| compound | space group | system | theory | computed VBM–CBM gap [eV] |
|---|---|---|---|---|
| BaCaLaBiO₆ | Cmme, #67 | NSP calculation | r2SCANh | 3.61 |